Calculated properties

Crystal; Symmetry; System; Functional; Result
BaTiO3 (barium titanate); P21/m; -; PBEsol+DMFT; "maximum long-time d-shell magnetic moment in the paramagnetic phase 0.042 Bohr magnetons; largest equal-time local magnetic moment of any d shell 1.210 Bohr magnetons"
Fe5B2; Cmmm; -; GGA-PBEsol; "longitudinal wave velocity of the polycrystalline aggregate 7.367 km s⁻¹; transverse elastic wave velocity in the polycrystal 4.204 km s⁻¹; θD from elastic constants 662.8 K"
GaNb4C2; R-3m; neutral antisite gallium on the carbon sublattice, 28-atom cell, chemical potentials of the pure elements; r2SCAN+SOC; defect formation energy 4.97 eV
Sc3BC3; P4/mmm; (110) facet, slab thickness = 4.7 Å; r²SCAN; "average distance from each atom to its closest neighbor 1.859 Å; slab thickness between the outermost nuclei 2.486 Å; minimum distance between any two atoms 1.463 Å"
Ti4CoIr3Ge4; Pm; -; GGA-PBEsol; cell volume per atom 14.6 Å³/atom
GaIn4P2As3; C2; (100) facet, slab thickness = 4.7 Å; r²SCAN; workfunction 4.20 eV
IrBaP; Cmce; -; GGA-PBEsol; wavenumber of the lowest-lying optical phonon at the Brillouin zone centre (negative if imaginary) 37.02 cm⁻¹
MgHfNiZn; F-43m; (110) surface, 4.4 Å film; PBEsol+DMFT; theoretical energy gap 0.00 eV
GaCuHf4C2; P-6m2; -; GGA-PBEsol; N(E) within ~0.4 eV of EF 0.496 states/eV per atom
CaMgIn; Pnma; -; GGA-PBEsol; cell volume per atom 26.8 Å³/atom
Zn4Ba3Si4; C2/m; -; r²SCAN; N(E) within ~0.4 eV of EF 0.289 states/eV per atom
Cu2GeS3; Imm2; Mn substituting for Ge, 1 in 5; GGA-PBEsol; "N(E) within ~0.4 eV of EF 0.238 states/eV per atom; DOS spin polarization near EF 34.34 %; net spin magnetic moment per cell 3.195 Bohr magnetons; largest single-site spin moment (m_max) 3.213 Bohr magnetons"
β-zirconium monosilicide; -; substitutional gallium on the silicon site, site fraction 1/12; r²SCAN; N(E) within ~0.4 eV of EF 0.302 states/eV per atom
Nb6PdGa; Pm-3; In substituting for Ga, 1 in 4; GGA-PBEsol; N(E) within ~0.4 eV of EF 1.167 states/eV per atom
Ba4PoI4; C2/m; (110) surface, 9.2 Å film; HSE; theoretical energy gap 0.28 eV
Zr2GeSiO8; P2/m; -; r²SCAN; mean interatomic distance between zirconium and its 6 nearest neighbouring atoms 2.079 Å